Simulation summary

| crystal | system | functional | remark | E_a(from adsorbed state, 250 °C) in the Arrhenius rate law [eV] | log k (base 10, k in s⁻¹) for the surface reaction from the adsorbed state at 250 °C | log10(k_−1/s⁻¹) for the reverse step at 250 °C | log10 of the reaction probability at 250 °C |
|---|---|---|---|---|---|---|---|
| amorphous SiO2 film surface with an areal OH density of 4.1/nm² | reaction O-H* + Hf(NMe2)4 → O-Hf(NMe2)3* + HNMe2 (Hf(NMe2)4 = tetrakis(dimethylamido)hafnium) at a full inhibitor layer of butyl(dimethylamino)dimethylsilane (bound by SiMe2(nBu)(NMe2) + H* → SiC6H15* + C2H7N; 2.1 per nm²), less one molecule per cell,, 1.45 nm² slab cell, gas phase at 10 Pa | transition-state theory on ωB97M-V//r2SCAN+rVV10 | not checked against measurements; from a constrained structure, not a true saddle; one patch of a glass that a learned potential made; the slab has a lower form; with estimated vibrations | 0.07 | 9.2 | 1.3 | -0.2 |